Simulation summary

BaPbSi₃O₉ (space group P6̄c2), (101̄0) facet by r²SCAN (remark: may be polar) -> surface energy 1.14 J/m2
LiMg₂Ni (space group Fm3̄m), (331) facet, spin-unpolarized by r²SCAN -> work function 3.46 eV
Ba₂O(O₂) (space group P4/nmm) by r²SCAN -> volume 18.7 Å³/atom
layered alpha-LiAlO₂ by r2SCAN+rVV10 -> shear modulus 119 GPa, Young's modulus 286 GPa
Hf₃Ta₂C₅ (space group Immm), (105) facet by the study of adsorption in HSE06+D4 (starting from r2SCAN's structures) -> adsorption energy of O by HSE06+D4 0.15 eV
(NH₄)₂CdW₆(S₂)₆S₂Cl₁₂ (space group R3̄) by HSE06+D3 -> energy of formation -0.70 eV/atom
V₂GaN MAX phase by r²SCAN -> largest atomic moment 0.81 μB, magnetisation 0.00 T, size of the spin polarisation at Fermi level 0.00 %, lead of parallel spins over the best other order -10.4 meV per magnetic atom
HfSiS (space group P4/nmm) by r²SCAN -> net moment 0.00 μB/atom